Calculated properties

formula  case  functional  isotropic ¹¹B hyperfine coupling a [MHz]  axial ¹¹B hyperfine coupling b (A∥ = a + 2b) [MHz]  quadrupole coupling eQVzz/h of ¹¹B [MHz]  net spin on the atom (in its Voronoi cell) [electrons]
h-BN  V_N-H_i pair, at the measured lattice, charge -1, spin 1/2, about Cs symmetry, nucleus: B with 1 H at 1.17 Å and 2 N at 1.43 Å, 2.64 Å from the atom with the most spin  PBEsol on HSE06 geometries  22.5  2.57  4.49  0.026